Simulation summary

Mo(EtCp) adsorbed on Mo(110) was studied in rev-vdW-DF2, where its shortest Mo(adsorbate)–Mo(surface) bond length equals 2.40 Å, its shortest adsorbate-to-substrate H–Mo bond distance equals 2.07 Å, its shortest adsorbate-to-substrate C–Mo bond distance equals 2.19 Å, its d<sub>max</sub>(C-C) within the adsorbate equals 1.52 Å, its intramolecular C–H bond length of the adsorbed species equals 1.15 Å and its intramolecular Mo–C bond length of the adsorbed species equals 2.51 Å.